Q: What does r2SCAN with half a core hole give for an O atom (neighbours In at 2.08 Å (which has 5 O), In at 2.20 Å (6 O), In at 2.22 Å (5 O), In at 2.34 Å (5 O); 2.47 Å from the defect) at an O vacancy (charge +2; the missing O was bonded to 3 In and 1 Zn; nearest metals In at 2.2 Å, In at 2.4 Å, Zn at 2.7 Å, In at 2.7 Å and Zn at 2.9 Å) in non-crystalline In–Ga–Zn oxide with [In]:[Ga]:[Zn] = 3:1:1 (broadened by 1 eV, energy scale aligned to the experimental peak of ZnO) (remark: such values missed their lab check; a learned potential made the glass)?
A: The O K-edge absorption onset at a cross section of 0.25 Mb is 531.10 eV, the center of gravity of the O K-edge absorption from 528 to 548 eV is 538.34 eV, the X-ray absorption peak energy E<sub>p</sub> (O K edge, 1st of 2 peaks) is 533.1 eV and the O K-edge NEXAFS peak energy (2nd peak out of 2) is 540.5 eV.

Q: What does r2SCAN with a full core hole give for an O atom (of a hydroxyl; neighbours In at 2.18 Å (which has 6 O), In at 2.20 Å (5 O), In at 2.33 Å (6 O); H at 0.971 Å; 0.97 Å from the defect) at interstitial H (charge +1; as a hydroxyl; nearest metals In at 2.7 Å, In at 2.7 Å, In at 2.8 Å, Ga at 3.1 Å and In at 3.5 Å) in amorphous In-Ga mixed oxide with a molar In-to-Ga ratio of 3:1 (broadened by 1 eV, energy scale aligned to the experimental peak of ZnO) (remark: such values missed their lab check; a learned potential made the glass)?
A: The O K-edge absorption onset at a cross section of 0.25 Mb is 533.62 eV, the center of gravity of the O K-edge absorption from 528 to 548 eV is 539.30 eV, the X-ray absorption peak energy E<sub>p</sub> (O K edge, 1st of 2 peaks) is 535.8 eV and the O K-edge NEXAFS peak energy (2nd peak out of 2) is 539.0 eV.

Task: estimate the LAK with a full core hole on r2SCAN geometries result for an O atom (of a hydroxyl; neighbours Ga at 1.88 Å (which has 4 O), In at 2.22 Å (5 O); H at 0.978 Å; 0.98 Å from the defect) at interstitial H (charge +1; as a hydroxyl; nearest metals Ga at 2.3 Å, Zn at 2.5 Å, In at 2.6 Å, Ga at 3.0 Å and In at 3.2 Å) in non-crystalline In–Ga–Zn oxide with [In]:[Ga]:[Zn] = 2:3:1 (broadened by 1 eV, energy scale aligned to the experimental peak of ZnO) (remark: such values missed their lab check; a learned potential made the glass).
Answer: O K-edge absorption onset at a cross section of 0.25 Mb 533.79 eV, center of gravity of the O K-edge absorption from 528 to 548 eV 539.13 eV, X-ray absorption peak energy E<sub>p</sub> (O K edge, 1st of 2 peaks) 536.6 eV and O K-edge NEXAFS peak energy (2nd peak out of 2) 546.2 eV

Q: What does LAK with a full core hole on r2SCAN geometries give for an O atom (neighbours In at 2.12 Å (which has 5 O), In at 2.17 Å (5 O), In at 2.22 Å (6 O)) in amorphous In-Zn mixed oxide with a molar In-to-Zn ratio of 5:1 (quenched structure 6, no defects, broadening of 1 eV, energy axis shifted so the ZnO peak matches experiment) (remark: such values missed their lab check; a learned potential made the glass)?
A: The O K-edge absorption onset at a cross section of 0.25 Mb is 531.32 eV, the center of gravity of the O K-edge absorption from 528 to 548 eV is 537.84 eV, the X-ray absorption peak energy E<sub>p</sub> (O K edge, 1st of 2 peaks) is 533.1 eV and the O K-edge NEXAFS peak energy (2nd peak out of 2) is 539.2 eV.

Task: estimate the r2SCAN with half a core hole result for an O atom (neighbours Zn at 1.85 Å (which has 3 O), Zn at 2.01 Å (4 O), Zn at 2.07 Å (4 O), In at 2.09 Å (5 O); 3.67 Å from the defect) at an O vacancy (charge +2; the missing O was bonded to 1 In and 2 Zn; nearest metals Zn at 2.0 Å, In at 2.1 Å, Zn at 2.4 Å, Zn at 3.4 Å and Zn at 3.4 Å) in amorphous In-Zn oxide (In:Zn = 1:1) (1 eV broadening, energy scale calibrated to ZnO's measured peak) (remark: such values missed their lab check; a learned potential made the glass; includes a lasting rearrangement of the glass).
Answer: O K-edge absorption onset at a cross section of 0.25 Mb 531.64 eV, center of gravity of the O K-edge absorption from 528 to 548 eV 538.88 eV, X-ray absorption peak energy E<sub>p</sub> (O K edge, 1st of 4 peaks) 533.8 eV, O K-edge NEXAFS peak energy (2nd peak out of 4) 536.8 eV, O K-edge photoabsorption peak location (no. 3 of 4) 543.3 eV and O K-edge XANES peak energy (peak 4 of 4) 545.4 eV

Q: What does r2SCAN with half a core hole give for an O atom (neighbours Zn at 2.00 Å (which has 4 O), In at 2.14 Å (6 O), In at 2.18 Å (6 O), In at 2.18 Å (5 O)) in amorphous In-Ga-Zn oxide (In:Ga:Zn = 4:1:1) (defect-free, quenched sample 5, 1 eV broadening, energy scale calibrated to ZnO's measured peak) (remark: such values missed their lab check; a learned potential made the glass)?
A: The O K-edge absorption onset at a cross section of 0.25 Mb is 531.26 eV, the center of gravity of the O K-edge absorption from 528 to 548 eV is 538.86 eV, the X-ray absorption peak energy E<sub>p</sub> (O K edge, 1st of 3 peaks) is 533.1 eV, the O K-edge NEXAFS peak energy (2nd peak out of 3) is 535.6 eV and the O K-edge photoabsorption peak location (no. 3 of 3) is 539.2 eV.

Task: estimate the r2SCAN with half a core hole result for an O atom (neighbours Zn at 1.94 Å (which has 4 O), Zn at 2.05 Å (4 O), In at 2.16 Å (6 O), In at 2.33 Å (6 O)) in amorphous In-Zn mixed oxide with a molar In-to-Zn ratio of 2:1 (quenched structure 1, no defects, broadening of 1 eV, energy axis shifted so the ZnO peak matches experiment) (remark: such values missed their lab check; a learned potential made the glass).
Answer: O K-edge absorption onset at a cross section of 0.25 Mb 531.62 eV, center of gravity of the O K-edge absorption from 528 to 548 eV 538.30 eV, X-ray absorption peak energy E<sub>p</sub> (O K edge, 1st of 3 peaks) 534.2 eV, O K-edge NEXAFS peak energy (2nd peak out of 3) 536.8 eV and O K-edge photoabsorption peak location (no. 3 of 3) 541.2 eV

Q: What does r2SCAN with a full core hole give for an O atom (neighbours Ga at 1.85 Å (which has 4 O), Zn at 1.92 Å (4 O), Zn at 2.02 Å (4 O)) in amorphous Ga-Zn mixed oxide with a molar Ga-to-Zn ratio of 1:1 (quenched structure 5, no defects, broadening of 1 eV, energy axis shifted so the ZnO peak matches experiment) (remark: such values missed their lab check; a learned potential made the glass)?
A: The O K-edge absorption onset at a cross section of 0.25 Mb is 532.36 eV, the center of gravity of the O K-edge absorption from 528 to 548 eV is 538.65 eV, the X-ray absorption peak energy E<sub>p</sub> (O K edge, 1st of 4 peaks) is 534.2 eV, the O K-edge NEXAFS peak energy (2nd peak out of 4) is 537.9 eV, the O K-edge photoabsorption peak location (no. 3 of 4) is 543.2 eV and the O K-edge XANES peak energy (peak 4 of 4) is 545.5 eV.

Task: estimate the LAK with a full core hole on r2SCAN geometries result for an O atom (neighbours Ga at 1.85 Å (which has 4 O), In at 2.19 Å (6 O), In at 2.22 Å (4 O); 3.24 Å from the defect) at an O vacancy (charge 0; the missing O was bonded to 3 In and 1 Zn; nearest metals In at 1.9 Å, Zn at 1.9 Å, In at 2.1 Å, In at 3.2 Å and Zn at 3.5 Å) in non-crystalline In–Ga–Zn oxide with [In]:[Ga]:[Zn] = 3:2:1 (broadened by 1 eV, energy scale aligned to the experimental peak of ZnO) (remark: such values missed their lab check; a learned potential made the glass; it may ionize in a larger cell).
Answer: O K-edge absorption onset at a cross section of 0.25 Mb 531.59 eV, center of gravity of the O K-edge absorption from 528 to 548 eV 538.08 eV, X-ray absorption peak energy E<sub>p</sub> (O K edge, 1st of 3 peaks) 533.7 eV, O K-edge NEXAFS peak energy (2nd peak out of 3) 535.4 eV and O K-edge photoabsorption peak location (no. 3 of 3) 544.5 eV

Task: estimate the r2SCAN with a full core hole result for an O atom (of a hydroxyl; neighbours Ga at 1.94 Å (which has 5 O), Ga at 2.01 Å (5 O); H at 0.983 Å; 0.98 Å from the defect) at interstitial H (charge +1; as a hydroxyl; nearest metals Ga at 2.4 Å, Ga at 2.5 Å, Zn at 2.8 Å, Zn at 2.9 Å and Zn at 3.3 Å) in amorphous Ga-Zn mixed oxide with a molar Ga-to-Zn ratio of 2:1 (broadened by 1 eV, energy scale aligned to the experimental peak of ZnO) (remark: such values missed their lab check; a learned potential made the glass; includes a lasting rearrangement of the glass).
Answer: O K-edge absorption onset at a cross section of 0.25 Mb 533.96 eV, center of gravity of the O K-edge absorption from 528 to 548 eV 539.44 eV and E<sub>peak</sub> of the O K-edge absorption (single peak) 537.7 eV

Q: What does LAK with a full core hole on r2SCAN geometries give for an O atom (neighbours Zn at 2.06 Å (which has 4 O), In at 2.13 Å (5 O), In at 2.13 Å (5 O), In at 2.19 Å (6 O)) in non-crystalline In–Ga–Zn oxide with [In]:[Ga]:[Zn] = 2:2:1 (quenched structure 5, no defects, broadening of 1 eV, energy axis shifted so the ZnO peak matches experiment) (remark: such values missed their lab check; a learned potential made the glass)?
A: The O K-edge absorption onset at a cross section of 0.25 Mb is 531.72 eV, the center of gravity of the O K-edge absorption from 528 to 548 eV is 538.20 eV, the X-ray absorption peak energy E<sub>p</sub> (O K edge, 1st of 2 peaks) is 533.2 eV and the O K-edge NEXAFS peak energy (2nd peak out of 2) is 536.3 eV.

Q: What does r2SCAN with half a core hole give for an O atom (of a hydroxyl; neighbours In at 2.18 Å (which has 5 O), In at 2.26 Å (5 O), In at 2.28 Å (5 O); H at 0.999 Å; 1.0 Å from the defect) at interstitial H (charge +1; as a hydroxyl; nearest metals In at 2.5 Å, In at 2.5 Å, Zn at 2.6 Å, In at 2.7 Å and In at 2.7 Å) in low-density a-InGaZnO<sub>4</sub> model with ρ = 4.75 g·cm⁻³ (broadened by 1 eV, energy scale aligned to the experimental peak of ZnO) (remark: such values missed their lab check; a learned potential made the glass)?
A: The O K-edge absorption onset at a cross section of 0.25 Mb is 533.23 eV, the center of gravity of the O K-edge absorption from 528 to 548 eV is 540.01 eV, the X-ray absorption peak energy E<sub>p</sub> (O K edge, 1st of 2 peaks) is 534.8 eV and the O K-edge NEXAFS peak energy (2nd peak out of 2) is 539.7 eV.

Task: estimate the r2SCAN with half a core hole result for an O atom (neighbours Ga at 1.85 Å (which has 4 O), Ga at 1.86 Å (4 O), Zn at 2.03 Å (4 O); 3.43 Å from the defect) at an O vacancy (charge 0; the missing O was bonded to 1 In, 1 Ga and 1 Zn; nearest metals In at 1.3 Å, Ga at 1.7 Å, Zn at 3.2 Å, In at 3.4 Å and Zn at 3.5 Å) in amorphous In-Ga-Zn oxide (In:Ga:Zn = 1:2:1) (1 eV broadening, energy scale calibrated to ZnO's measured peak) (remark: such values missed their lab check; a learned potential made the glass; includes a lasting rearrangement of the glass).
Answer: O K-edge absorption onset at a cross section of 0.25 Mb 532.69 eV, center of gravity of the O K-edge absorption from 528 to 548 eV 539.01 eV, X-ray absorption peak energy E<sub>p</sub> (O K edge, 1st of 2 peaks) 534.4 eV and O K-edge NEXAFS peak energy (2nd peak out of 2) 538.8 eV

Q: What does r2SCAN with a full core hole give for an O atom (of a hydroxyl; neighbours Ga at 1.90 Å (which has 4 O), In at 2.27 Å (6 O), In at 2.35 Å (6 O); H at 0.972 Å; 0.97 Å from the defect) at interstitial H (charge +1; as a hydroxyl; nearest metals Ga at 2.3 Å, In at 2.6 Å, Ga at 2.7 Å, In at 2.9 Å and In at 2.9 Å) in amorphous In-Ga mixed oxide with a molar In-to-Ga ratio of 1:5 (broadened by 1 eV, energy scale aligned to the experimental peak of ZnO) (remark: such values missed their lab check; a learned potential made the glass)?
A: The O K-edge absorption onset at a cross section of 0.25 Mb is 534.04 eV, the center of gravity of the O K-edge absorption from 528 to 548 eV is 539.56 eV, the X-ray absorption peak energy E<sub>p</sub> (O K edge, 1st of 4 peaks) is 535.6 eV, the O K-edge NEXAFS peak energy (2nd peak out of 4) is 539.4 eV, the O K-edge photoabsorption peak location (no. 3 of 4) is 541.2 eV and the O K-edge XANES peak energy (peak 4 of 4) is 546.0 eV.

Task: estimate the r2SCAN with half a core hole result for an O atom (neighbours Zn at 1.96 Å (which has 4 O), Zn at 2.00 Å (4 O), Zn at 2.01 Å (4 O), Zn at 2.03 Å (5 O)) in amorphous Ga-Zn oxide (Ga:Zn = 1:2) (defect-free, quenched sample 7, 1 eV broadening, energy scale calibrated to ZnO's measured peak) (remark: such values missed their lab check; a learned potential made the glass).
Answer: O K-edge absorption onset at a cross section of 0.25 Mb 531.75 eV, center of gravity of the O K-edge absorption from 528 to 548 eV 538.91 eV, X-ray absorption peak energy E<sub>p</sub> (O K edge, 1st of 4 peaks) 534.4 eV, O K-edge NEXAFS peak energy (2nd peak out of 4) 535.8 eV, O K-edge photoabsorption peak location (no. 3 of 4) 539.7 eV and O K-edge XANES peak energy (peak 4 of 4) 542.6 eV

Q: What does r2SCAN with half a core hole give for an O atom (of a hydroxyl; neighbours In at 2.10 Å (which has 6 O), Zn at 2.11 Å (4 O), Zn at 2.43 Å (5 O); H at 0.968 Å; 0.97 Å from the defect) at interstitial H (charge +1; as a hydroxyl; nearest metals Zn at 2.5 Å, In at 2.6 Å, Zn at 2.6 Å, Zn at 2.6 Å and In at 3.0 Å) in amorphous In-Zn mixed oxide with a molar In-to-Zn ratio of 1:2 (broadened by 1 eV, energy scale aligned to the experimental peak of ZnO) (remark: such values missed their lab check; a learned potential made the glass; includes a lasting rearrangement of the glass)?
A: The O K-edge absorption onset at a cross section of 0.25 Mb is 533.31 eV, the center of gravity of the O K-edge absorption from 528 to 548 eV is 539.93 eV, the X-ray absorption peak energy E<sub>p</sub> (O K edge, 1st of 3 peaks) is 536.4 eV, the O K-edge NEXAFS peak energy (2nd peak out of 3) is 539.1 eV and the O K-edge photoabsorption peak location (no. 3 of 3) is 542.2 eV.